Task: estimate the r2SCAN+rVV10 shifted to the HSE06 gap result for rhombohedral Al2AuCsBr8 (R-3).
Answer: direct absorption edge (α = 1 μm⁻¹) 3.72 eV, calculated absorption edge offset above Eg 0.43 eV, direct absorption edge (α = 10 μm⁻¹) 4.94 eV, absorption coefficient at 589 nm from direct transitions 0.00 per μm and limiting efficiency of a 0.5-micrometre-thick solar cell based on the direct absorption spectrum 0.4 %

Q: What does r2SCAN+rVV10 shifted to the HSE06 gap give for C10H16N4Se3 (P21)?
A: The direct absorption edge (α = 1 μm⁻¹) is 3.30 eV, the calculated absorption edge offset above Eg is 0.21 eV, the direct absorption edge (α = 10 μm⁻¹) is 3.44 eV, the absorption coefficient at 589 nm from direct transitions is 0.00 per μm and the limiting efficiency of a 0.5-micrometre-thick solar cell based on the direct absorption spectrum is 2.2 %.